crystal & symmetry & case & method & remark & A_iso(⁶⁹Ga) [MHz] & b(⁶⁹Ga) (axial hf term, A∥ = a + 2b) [MHz] \\
\hline
beta-gallium(III) oxide & C2/m, no. 12 & Ca-H pair (Ca_{Ga}–H_{i}), charge +1, spin 1/2, on the Ga site with 6 O at a mean 2.00 Å, about C1 symmetry, nucleus: Ga with 6 O at 1.94 to 2.07 Å, 2.07 Å from the atom with the most spin & DD-PBE0 on HSE06 geometries & the isotropic part lacks core polarization & -42.4 & -0.51 \\
wurtzite gallium(III) nitride & P6_3mc, no. 186 & As-F pair (As_{N}–F_{i}), charge 0, spin 1/2, about Cs symmetry, nucleus: Ga with 4 N at 1.97 to 2.01 Å and 1 F at 2.04 Å, 3.79 Å from the atom with the most spin, mean of 2 alike & PBEsol on HSE06 geometries & this charge is never the stable one; the isotropic part lacks core polarization & -10.0 & 0.48 \\